First-principles data

Crystal; Case; Functional; Remark; Result
thermal ALD of CoSi2 on Si-terminated CoSi2(111) from Co(tmeda)Cl2, then SiCl4, then H2; doses: 10 Pa for 2 s then 100 Pa for 10 s then 100 Pa for 10 s, with 5 s purges, tmeda: tetramethylethylenediamine; a mean-field microkinetic model on optB88-vdW//rev-vdW-DF2 (worse than guessing on published processes); "this model missed its lab check; growth from the precursor alone may be false; the precursor already loosens a ligand as it lands; the model has no sink for the precursor's carbon, so any that stays limits growth; some by-products' volatility is assumed; saturation is unsure, as dense layers rebuild the surface; no growth of CoSi2; that may be false, as this functional puts deposition too far uphill"; "net growth per cycle of cobalt at a deposition temperature of 100 °C 0.00 atoms/nm²; net growth per cycle of silicon at a deposition temperature of 100 °C 0.00 atoms/nm²"
thermal ALD, film: CoSi, starting surface: CoSi(100), mixed Co/Si termination, pulse sequence: CoCl2, Si3H8; doses: 10 Pa for 2 s then 100 Pa for 10 s, with 5 s purges; a mean-field microkinetic model on optB88-vdW//rev-vdW-DF2 (worse than guessing on published processes); "this model missed its lab check; growth from the precursor alone may be false; some by-products' volatility is assumed; self-limited growth, off the film's composition"; "net growth per cycle of cobalt at a deposition temperature of 200 °C 11 atoms/nm²; net growth per cycle of silicon at a deposition temperature of 200 °C 22 atoms/nm²"